Calculated properties

1. RbCd2Hg2As3 (#115): PBEsol+D3(BJ) (remark: doubtful: it includes the strain energy of another functional's geometry) energy relative to the composition-weighted average of RbHg4As3 and RbCd4As3 in their P4/mmm forms 51.85 meV atom⁻¹
2. RbCd3HgAs3 (Pmm2): PBE (remark: doubtful: the cell and its end members may not have kept one structure) energy relative to the composition-weighted average of RbHg4As3 and RbCd4As3 in their P4/mmm forms 10.47 meV atom⁻¹